- NbTaAl2 (I4/mmm, tetragonal): PBEsol (remark: doubtful: the cell is unstable against strain in DFT) C11 178.1 GPa, C12 201.2 GPa, C13 114.7 GPa, C33 227.8 GPa, C44 113.2 GPa
- RbO3F (R3m, rhombohedral): r2SCAN (remark: doubtful: the cell is unstable against strain in DFT) C11 -11.81 GPa, C12 58.76 GPa, C13 6.83 GPa, C33 12.38 GPa, C44 2.17 GPa